gas-phase reaction RhH(CO)4 + N2H4 → Rh(NH2NH)(CO)4 + H2 by r2SCAN-D4//ωB97X-D3(BJ) (remark: the same calculation in ωB97M-V missed its lab check on transition metals' reaction enthalpies; a species has a lower, rearranged form) => enthalpy of reaction at 298 K 78.8 kJ mol⁻¹
gas-phase ligand-exchange reaction Rh(CH2CHCH2)(CO)2 + SiH3N(CH3)2 → Rh(N(CH3)2)(CO)2 + SiH3CH2CHCH2 by PBE0-D3(BJ)//ωB97X-D3(BJ) (remark: not checked against measurements) => enthalpy of reaction at 298 K 138.1 kJ mol⁻¹
the gas-phase reaction VO(OiPr)3 → V(O)H(OiPr)2 + Me2CO by r2SCAN-D4//PBE0-D3(BJ) (remark: not checked against measurements) => reaction enthalpy at 298 K 189.3 kJ mol⁻¹
the gas-phase reaction Ni(tmeda)Cl2 → NiCl2 + tmeda, tmeda: tetramethylethylenediamine by optB88-vdW//PBE0-D3(BJ) (remark: not checked against measurements) => reaction enthalpy at 298 K 187.1 kJ mol⁻¹